Computed values

monoclinic Y2MgF8 (space group C2/m), holes by HSE06 + SOC (remark: The holes are so heavy that they may hop rather than move in bands, which the calculation assumes) → thermoelectric power at 600 K and a carrier density of 1e+18 cm⁻³ 844 uV/K, thermoelectric power at 600 K and a carrier density of 1e+19 cm⁻³ 646 uV/K, thermoelectric power at 600 K and a carrier density of 1e+20 cm⁻³ 447 uV/K, thermoelectric power at 600 K and a carrier density of 1e+21 cm⁻³ 247 uV/K
cubic Zn4P6N12S (space group I-43m), CB electrons by r²SCAN + SOC → thermoelectric power at 600 K and a carrier density of 1e+18 cm⁻³ -566 uV/K, thermoelectric power at 600 K and a carrier density of 1e+19 cm⁻³ -370 uV/K, thermoelectric power at 600 K and a carrier density of 1e+20 cm⁻³ -188 uV/K, thermoelectric power at 600 K and a carrier density of 1e+21 cm⁻³ -96 uV/K
monoclinic Ag3Sc(AsO4)2 (space group C2/m), CB electrons by HSE06 + SOC → thermoelectric power at 600 K and a carrier density of 1e+18 cm⁻³ -465 uV/K, thermoelectric power at 600 K and a carrier density of 1e+19 cm⁻³ -270 uV/K, thermoelectric power at 600 K and a carrier density of 1e+20 cm⁻³ -104 uV/K
monoclinic Sr2InTaO6 (space group P2_1/c), CB electrons by HSE06 + SOC → thermoelectric power at 600 K and a carrier density of 1e+18 cm⁻³ -630 uV/K, thermoelectric power at 600 K and a carrier density of 1e+19 cm⁻³ -433 uV/K, thermoelectric power at 600 K and a carrier density of 1e+20 cm⁻³ -245 uV/K, thermoelectric power at 600 K and a carrier density of 1e+21 cm⁻³ -95 uV/K
monoclinic Y2Ge2O7 (yttrium pyrogermanate) (space group C2/m), holes by r²SCAN + SOC → thermoelectric power at 600 K and a carrier density of 1e+18 cm⁻³ 800 uV/K, thermoelectric power at 600 K and a carrier density of 1e+19 cm⁻³ 602 uV/K, thermoelectric power at 600 K and a carrier density of 1e+20 cm⁻³ 404 uV/K, thermoelectric power at 600 K and a carrier density of 1e+21 cm⁻³ 211 uV/K
AlSbO4 (space group Cmmm), holes by r²SCAN + SOC → thermoelectric power at 600 K and a carrier density of 1e+18 cm⁻³ 626 uV/K, thermoelectric power at 600 K and a carrier density of 1e+19 cm⁻³ 429 uV/K, thermoelectric power at 600 K and a carrier density of 1e+20 cm⁻³ 237 uV/K, thermoelectric power at 600 K and a carrier density of 1e+21 cm⁻³ 88 uV/K
monoclinic Ca2HfTiO6 (space group P2_1/c), holes by r²SCAN + SOC → thermoelectric power at 600 K and a carrier density of 1e+18 cm⁻³ 804 uV/K, thermoelectric power at 600 K and a carrier density of 1e+19 cm⁻³ 606 uV/K, thermoelectric power at 600 K and a carrier density of 1e+20 cm⁻³ 411 uV/K, thermoelectric power at 600 K and a carrier density of 1e+21 cm⁻³ 234 uV/K
trigonal YCu2InO4 (space group P-3m1), holes by r²SCAN + SOC (remark: The undoped crystal's own electrons and holes change the coefficient by 10 μV/K or more up to 10¹⁸ per cm³ at 600 K and up to 10¹⁹ at 900 K, and the second set's often at heavier doping and lower temperature too. Those values, of which some even have their sign reversed, hang on the gap, and on giving electrons and holes the same relaxation time. r2SCAN usually makes a gap too narrow. HSE06 gives these bands a gap of 1.89 eV) → thermoelectric power at 600 K and a carrier density of 1e+18 cm⁻³ 832 uV/K, thermoelectric power at 600 K and a carrier density of 1e+19 cm⁻³ 659 uV/K, thermoelectric power at 600 K and a carrier density of 1e+20 cm⁻³ 461 uV/K, thermoelectric power at 600 K and a carrier density of 1e+21 cm⁻³ 261 uV/K